Computed values

## Ca4H6BrCl in C2/m, +1.5% strain applied along the [010] axis
hybrid DFT (HSE06) results
calculated VBM–CBM gap: 2.65 eV

## AgPt2CoAl4 in Cmmm
DFT (LDA) results
calculated VBM–CBM gap: 0.00 eV

## BiSbTe3 in C2/m
HSE06+D3 results
calculated VBM–CBM gap: 0.55 eV

## Ge3Si4C5 in P3m1
hybrid DFT (HSE06) results
calculated VBM–CBM gap: 0.00 eV

## Cu4CdHgCl8 in Amm2
hybrid DFT (HSE06) results
calculated VBM–CBM gap: 1.96 eV

## Y3In2N5 in Immm
HSE03 results
calculated VBM–CBM gap: 1.58 eV

## K2RuCl6 in P-3m1
rSCAN results
calculated VBM–CBM gap: 0.00 eV

## BaSrHf2O6 in P4/mmm
MS2 results
calculated VBM–CBM gap: 3.91 eV

## AlIn3Se4 in P1
r2SCAN+D3(BJ) results
calculated VBM–CBM gap: 1.16 eV

## MgSn2ZnO4 in Imm2
RS-DDH results
calculated VBM–CBM gap: 2.58 eV

## cubic Laves phase TiCo2
PBEsol+DMFT results
calculated VBM–CBM gap: 0.00 eV

## PuZn2 in P6/mmm
hybrid DFT (HSE06) results
calculated VBM–CBM gap: 0.00 eV